{"formula": "bare Co(0001) slab", "case": "surface Co atom (bonded to 9 Co, and to Al of the adsorbate; level with the adsorbate-free surface's top heavy atom; one of 3 alike) beside reacted AlMeCl2 (split into CH3Al (on Co) and 2 × Cl (on Co)), surface coverage 1.19 nm⁻²", "xc": "PBEsol ΔSCF on r²SCAN+rVV10 geometries", "remark": "its lab check passed, but had no case like this; other products may be lower; about the mean of a spin-split line", "core-level Co 2p3/2 binding-energy shift (relative to the substrate's own line) [eV]": -0.13}